## Sr<sub>2</sub>NiGe (#160), zinc at the germanium position, 1 in 7
HSE03 results
N(E) within ~0.4 eV of E<sub>F</sub>: 0.656 states/eV per atom

## La<sub>6</sub>SiGe<sub>2</sub>Se<sub>3</sub> (#2)
HSE results
computed energy gap between occupied and unoccupied states: 0.000 eV

## CaIn<sub>2</sub>Bi<sub>2</sub> (#194), tantalum at the calcium position, 1 in 6
r²SCAN results
remark: doubtful: the moment doesn't fit the electron count, so bands are partly filled on this k-mesh
net μ<sub>spin</sub> per cell: 1.665 μ_B
maximum site-projected spin moment: 1.043 μ_B

## Ba<sub>2</sub>Au<sub>3</sub>Si (#25), silver at the gold position (next to 2 Si), 1 in 12
LDA results
N(E) within ~0.4 eV of E<sub>F</sub>: 0.554 states/eV per atom

## Cr23C6 (Fm-3m), Mg substituting for Cr (4-fold site), 1 in 23
HSE results
remark: doubtful: it includes the strain energy of another functional's geometry
substitution energy E<sub>sub</sub>: 0.46 eV

## MnAl<sub>4</sub>, film with its surfaces parallel to the (110) planes, about 9 Å thick ({210} on the underlying cubic axes), with Ga for the outermost Al
r²SCAN results
remark: doubtful
work function Φ: 4.53 eV

## LaNiGa3 (I-4m2), (100) surface, 6.3 Å film
HISS+SOC results
remark: doubtful: it includes the strain energy of another functional's geometry
γ<sub>surf</sub>: 1.18 J/m^2

## RbLiTeCl<sub>6</sub> (#149), neutral lithium interstitial, 27-atom cell
HSE results
remark: doubtful: the run may have ended in a false, metastable or unconverged electronic or spin state
computed largest energy gap near the Fermi level: 2.996 eV
maximum site-projected spin moment: 0.191 μ_B